{"compound": "orthorhombic Fe₅Al₆ intermetallic", "space_group": "Immm, No. 71", "system": "(123) surface plane", "method": "r2SCAN", "specific surface energy [J/m^2]": 1.68}
{"compound": "(012̄)-oriented triclinic Ta₃ScNa₆Si₆O₂₄ surface", "space_group": "P1, No. 1", "method": "r2SCAN", "remark": "may be polar", "specific surface energy [J/m^2]": 1.26}
{"compound": "YGa6", "space_group": "P4/nbm", "system": "(100) surface", "method": "r2SCAN", "specific surface energy [J/m^2]": 0.80}
{"compound": "monoclinic Y₄ZrN₅ (yttrium zirconium nitride)", "space_group": "C2/m, No. 12", "system": "(101) surface plane", "method": "r2SCAN", "specific surface energy [J/m^2]": 1.23}
{"compound": "cubic LiYB₁₂ (lithium yttrium boride)", "space_group": "Fm3̄m, No. 225", "system": "(111) surface plane", "method": "r2SCAN", "specific surface energy [J/m^2]": 2.00}
{"compound": "(101̄)-oriented monoclinic VAg₃O₄ surface", "method": "r2SCAN", "specific surface energy [J/m^2]": 0.46}
{"compound": "V3Mn3Si2", "space_group": "R32", "system": "(21-31) surface", "method": "r2SCAN", "specific surface energy [J/m^2]": 2.27}
{"compound": "(012)-oriented monoclinic ordered NiGe₀.₂₅Si₀.₇₅ surface", "space_group": "P2₁/m, No. 11", "system": "spin-restricted", "method": "r2SCAN", "specific surface energy [J/m^2]": 1.58}
{"compound": "bazirite (ZrBaSi₃O₉)", "system": "(101̄1) surface plane", "method": "r2SCAN", "specific surface energy [J/m^2]": 1.50}
{"compound": "GdAl2", "space_group": "Fd-3m", "system": "(111) surface", "method": "r2SCAN", "specific surface energy [J/m^2]": 1.31}
{"compound": "PaAs", "space_group": "Fm-3m", "system": "(100) surface", "method": "r2SCAN", "specific surface energy [J/m^2]": 1.11}
{"compound": "cubic Ti₃Ru₄Si (titanium ruthenium silicide)", "space_group": "Im3̄m, No. 229", "system": "(321) surface plane", "method": "r2SCAN", "specific surface energy [J/m^2]": 2.91}
{"compound": "triclinic LiNb₂O₅ (lithium niobium oxide)", "space_group": "P1, No. 1", "system": "(1̄12) surface plane", "method": "r2SCAN", "remark": "perhaps lowered by a distortion", "specific surface energy [J/m^2]": 1.01}
{"compound": "(111)-oriented half-Heusler SnPtTi surface", "method": "r2SCAN", "specific surface energy [J/m^2]": 1.64}
{"compound": "(103)-oriented tetragonal La₂O₂Te surface", "space_group": "I4/mmm, No. 139", "method": "r2SCAN", "specific surface energy [J/m^2]": 0.68}
{"compound": "Sr3Mg7Ga4", "space_group": "Immm", "system": "(031) surface", "method": "r2SCAN", "specific surface energy [J/m^2]": 0.79}
{"compound": "orthorhombic YScO₃ (yttrium scandium oxide)", "space_group": "Pnma, No. 62", "system": "(121) surface plane", "method": "r2SCAN", "specific surface energy [J/m^2]": 1.35}
{"compound": "orthorhombic InVO₄ (indium vanadium oxide)", "space_group": "Cmcm, No. 63", "system": "(112) surface plane", "method": "r2SCAN", "specific surface energy [J/m^2]": 0.81}
{"compound": "Cu2CdSnTe3Se", "space_group": "Cm", "system": "(010) surface", "method": "r2SCAN", "specific surface energy [J/m^2]": 0.46}
{"compound": "tetragonal Y₅AuTe₄ (yttrium gold telluride)", "space_group": "I4/m, No. 87", "system": "(110) surface plane", "method": "r²SCAN+rVV10", "specific surface energy [J/m^2]": 0.75}
{"compound": "Nb4GaC2", "space_group": "P63/mmc", "system": "(20-23) surface", "method": "r2SCAN", "specific surface energy [J/m^2]": 2.58}
{"compound": "tetragonal Fe₅Co₄ intermetallic", "space_group": "I4/mmm, No. 139", "system": "(105) surface plane", "method": "r2SCAN", "specific surface energy [J/m^2]": 2.87}
{"compound": "monoclinic Ca₂W₃O₈ (calcium tungsten oxide)", "space_group": "Cm, No. 8", "system": "(100) surface plane", "method": "r²SCAN+rVV10", "remark": "perhaps lowered by a distortion", "specific surface energy [J/m^2]": 1.19}
{"compound": "orthorhombic BaCu₂SnSe₄ (barium copper tin selenide)", "space_group": "Ama2, No. 40", "system": "(100) surface plane", "method": "r²SCAN+rVV10", "specific surface energy [J/m^2]": 0.58}